Simulation summary

- a-Al₂O₃ with a surface OH coverage of 7.2 per nm², reaction O-H* + MoO2Br2 → O-MoO2Br* + HBr at a full inhibitor layer of acetylacetone (enol) (bound by Hacac + OH* → C5H7O2* + H2O; 3.6 per nm²), less one molecule per cell,, at a gas pressure of 10 Pa, in a 1.11 nm² simulation cell: transition-state theory on HSE06-D3(BJ)//r2SCAN+rVV10 (remark: not checked against measurements; an unconfirmed saddle; one patch of a glass that a learned potential made; the slab has a lower form; with estimated vibrations) Arrhenius activation energy of the reaction from the adsorbed state (400 °C) 0.50 eV, log10 of the rate constant of the reaction from the adsorbed state in s⁻¹ (400 °C) 9.4, log10 of the reverse rate constant in s⁻¹ (400 °C) 11.9, log10 of the reaction probability per collision (400 °C) -0.1
- otherwise H-covered 4H-SiC(000-1) with bilayer steps, reaction SiH3* → SiH2* + H* (decomposition of an adsorbed fragment; the group's H moves to a surface Si atom that is two bonds from its site) at two neighbouring atoms of a step's edge (Si-SiH3 and bare Si), 2.62 nm² cell: transition-state theory on RPBE//r2SCAN+rVV10 (remark: r2SCAN+rVV10 missed its lab check on barriers) log10 of the rate constant of crossing the barrier in s⁻¹ (1100 °C) 11.2, log10 of the rate constant of crossing the barrier in s⁻¹ (1350 °C) 11.4, log10 of the rate constant of crossing the barrier in s⁻¹ (1600 °C) 11.6
- bare TiN(100) surface, C atom (bonded to 3 H and Si; one of 3 alike) of intact adsorbed SiHMe3, surface coverage 0.86 nm⁻²: r2SCAN ΔSCF on r2SCAN+rVV10 geometries (remark: its lab check passed, but had no case like this; the hole is probably overscreened in this small cell) core-level C 1s binding energy (from the Fermi level, calibrated to one measured line) 285.73 eV
- InF₃(011̄2) surface, reaction In* + 3 F* + 2 SiH4(g) → In vacancy + InH2F(g) + 2 SiH3F(g) at a top In atom (originally bonded to 6 F), 1.17 nm² slab cell: HSE06-D3(BJ)//r2SCAN+rVV10 (remark: r2SCAN+rVV10 missed its lab check on which materials etch) overall reaction energy per atom removed 3.10 eV
- Mo(NH₂)I₂(ad) → Mo(HI)(NH)I(ad) step on the Mo/N termination of β-Mo₂N(001): harmonic transition-state theory on RPBE//rev-vdW-DF2 (remark: the program warned about an electronic state; the barrier may be far too high, as the path may not begin at the reactant's lowest pose; only an estimate, as no saddle converged) log10 of the forward rate constant in s⁻¹ (200 °C) -12.1, log10 of the forward rate constant in s⁻¹ (300 °C) -7.5, log10 of the forward rate constant in s⁻¹ (400 °C) -4.2, log10 of the backward rate constant in s⁻¹ (300 °C) 5.6
- a-Ga-Zn-O (cation ratio Ga:Zn = 1:5), Zn atom (bonded to 4 O; 3.79 Å from the defect) at an O vacancy (charge 0; the missing O was bonded to 4 Zn; nearest metals Zn at 1.4 Å, Zn at 1.9 Å, Zn at 1.9 Å, Ga at 3.3 Å and Zn at 3.5 Å): HSE06 on r2SCAN geometries (remark: such values missed their lab check; a learned potential made the glass) quadrupole coupling C_Q of ⁶⁷Zn -38.2 MHz
- MoSi₂ in I4/mmm, isolated [100] nanowire with a diameter of 1.06 nm, made, 21 atoms per unit cell, composition Mo₇Si₁₄, T = 300 K, transport along the wire axis: RPBE on rescaled r2SCAN geometries (remark: not checked against measurements; functionals differ widely on its moments; its moments gain little, and may vanish with more k-points) ballistic conductance (Fermi level shifted by -0.2 eV) 7.99 G₀, ballistic conductance (Fermi level shifted by -0.1 eV) 7.66 G₀, ballistic conductance (Fermi level shifted by +0.1 eV) 5.41 G₀, ballistic conductance (Fermi level shifted by +0.2 eV) 6.06 G₀
- Si(110):H with one Si–H bond per top-layer atom, reaction Si-H* + MoO2Cl2 → Si-MoO2Cl* + HCl, at a gas pressure of 10 Pa, in a 1.25 nm² simulation cell: transition-state theory on rev-vdW-DF2//r2SCAN+rVV10 (remark: this method missed its lab check on sticking probabilities; a higher saddle may lie on the way; a spin crossing wasn't calculated; from a constrained structure, not a true saddle; the product isn't quite the equation's; with estimated vibrations) log10 of the net rate per site in s⁻¹, ignoring competing reactions (150 °C) -8.8, log10 of the net rate per site in s⁻¹, ignoring competing reactions (250 °C) -7.2, log10 of the net rate per site in s⁻¹, ignoring competing reactions (350 °C) -6.1, log10 of the net rate per site in s⁻¹, ignoring competing reactions (450 °C) -5.3
- gaseous CF3CH2CF3, name: 1,1,1,3,3,3-hexafluoropropane: ωB97M-V//ωB97X-D3(BJ) (remark: unsure, as CCSD(T) disagrees) vertical ionization energy 13.80 eV
- wurtzite GaN, Na on the Ga site, defects of charge -2, no scattering by free electrons or holes, mean over crystal directions: PBEsol (partly with r2SCAN force constants) + T-matrix and Boltzmann transport (remark: the same calculation in r2SCAN missed its lab check on dopants that give free carriers; the defect's scattering is probably a little low) lattice thermal conductivity at 300 K (1e17 defects/cm³) 224 W/(m K), lattice thermal conductivity at 300 K (1e18 defects/cm³) 222 W/(m K), lattice thermal conductivity at 300 K (1e19 defects/cm³) 204 W/(m K), lattice thermal conductivity at 300 K (1e20 defects/cm³) 127 W/(m K), lattice thermal conductivity at 300 K (1e21 defects/cm³) 44.1 W/(m K)
- reaction CO* → C* + O* on Ni-terminated δ-Ni2Si(100) (axes b < a < c): r2SCAN+rVV10//rev-vdW-DF2 (remark: the same calculation in rev-vdW-DF2 missed its lab check; the surface itself rearranges; a much lower path may exist) activation barrier from the adsorbed reactant 2.31 eV, energy of the transition state relative to the gas-phase reactant 0.30 eV
- hydrogen interstitial (H_i) in amorphous Ga-Zn oxide with Ga:Zn = 1:2, site average: HSE06 (relaxed in HSE06) + transition-state theory with r2SCAN prefactors (remark: a learned potential made the glass; not checked against measurements) log10 of the lowest-barrier hop's rate per second (charge +1, the proton moves to another O, at 100 °C) 5.9, log10 of the lowest-barrier hop's rate per second (charge +1, the proton moves to another O, at 250 °C) 8.0, log10 of the lowest-barrier hop's rate per second (charge +1, the proton moves to another O, at 400 °C) 9.1
- single interstitial Ru atom in a-Si₄O₅N₂, defect charge 0, ensemble average over cells: PBEsol on r2SCAN geometries (remark: not checked against measurements; a learned potential made the glass) barrier to migrate 10 Å from its lowest site 3.23 eV
- low-density amorphous structure of InGaZnO₄ at 5.53 grams per cubic centimetre, O atom (bonded to 3 In at 2.04 to 2.13 Å), defect-free, melt-quenched sample 7: LAK on r2SCAN geometries (remark: such values missed their lab check; a learned potential made the glass) quadrupole coupling C_Q of ¹⁷O 4.45 MHz
- isolated Li atom on substrate-free 1H-WSe₂ single layer with two side-by-side through-thickness Se divacancies: HSE06+rVV10 on r2SCAN+rVV10 geometries (remark: not checked against measurements; assumes that the spin changes freely) barrier to pass through the sheet from where it lands 1.26 eV
- aqueous equilibrium [TiO(H2O)5]²⁺ + NO3⁻ + H⁺ ⇌ [Ti(NO3)(OH)(H2O)4]²⁺ + H2O, ligand, in any protonation state: nitrate: ωB97M-V/C-PCM//B3LYP-D4 with no outer waters and a literature proton hydration energy (remark: not checked against measurements, and ωB97M-V/SMD's mean absolute error on binding constants is 8.1 log units) log10 of the equilibrium constant at 25 °C -7.9
- dried a-SiO₂ with strained, exposed Si atoms and 1.4 free OH groups per nm², surface O atom (bonded to Si, and to Xe of the adsorbate; 0.8 Å below the adsorbate-free surface's top heavy atom) beside reacted XeF2 (split into FXe (on O) and F (on Si)), surface coverage 0.69 nm⁻²: r2SCAN ΔSCF on r2SCAN+rVV10 geometries (remark: its lab check passed, but had no case like this; one small patch, and a learned potential made the glass; the surface is metastable, as it has a lower form; other products may be lower) core-level O 1s binding energy (from the vacuum level of the adsorbate-free surface, calibrated to one measured line) 537.44 eV, core-level O 1s binding-energy shift (relative to the substrate's own line) -0.73 eV, initial-state part of the O 1s shift (relative to the substrate's own line) 0.11 eV, final-state (screening) part of the O 1s shift (relative to the substrate's own line) -0.84 eV
- H₂* → 2 H* on Cp-precovered Rh(111) (1.3 Cp/nm²), slab cell with a surface area of 1.57 nm²: RPBE//rev-vdW-DF2 (remark: not checked against measurements; it may split as it lands) reaction energy (each species adsorbed separately) -0.60 eV
- 5-layer stack of MoS2 in AbA BcB CaC AbA CaC stacking, stacking notation starts at the bottom, capitals mark anions: r2SCAN+rVV10 (remark: not checked against measurements) interlayer binding energy (per interface) 22.13 meV/Å²
- 6-cation-layer brookite TiO₂(001) slab in vacuum, reference cell for hkl: 9.2 × 5.4 × 5.1 Å, adsorbate loading per face: 2 NH₃ per 50 Å²: r2SCAN+rVV10 (remark: not checked against measurements) mean bond length in cation layer 1 (counted from the surface, mean of both faces) 1.912 Å, mean bond length in cation layer 2 (counted from the surface, mean of both faces) 1.937 Å, mean bond length in cation layer 3 (counted from the surface, mean of both faces) 1.942 Å
- the gas-phase dissociative ionization e⁻ + SnHCl2 → SnHCl⁺ (rearranged) + Cl + 2 e⁻: ωB97M-V//ωB97X-D3(BJ) (remark: not checked against measurements) thermochemical threshold energy at 0 K 10.94 eV
- NiAl in Pm3̄m, Zn diffusing by the vacancy mechanism, substituting for Ni, as a complex with a vacant Ni site: RPBE on r2SCAN geometries (remark: the same calculation in r2SCAN missed its lab check; an upper bound) activation energy of diffusion at a fixed vacancy concentration 2.41 eV
- free pair of neutral magnesium and tantalum atoms, lowest state found, positive when the dipole vector (− to +) points toward Ta: scalar-relativistic r2SCAN dipole moment (1.2 Å apart) 1.69 D, dipole moment (1.3 Å apart) 1.75 D, dipole moment (1.4 Å apart) 0.52 D, dipole moment (1.5 Å apart) 0.49 D, dipole moment (1.6 Å apart) 0.41 D, dipole moment (1.8 Å apart) 0.68 D
- TaSi₂ in P6₂22: PBEsol on rescaled r2SCAN geometries formation energy -0.58 eV per atom; vs lab value: formation enthalpy = -27.9 kcal/mol (298 K)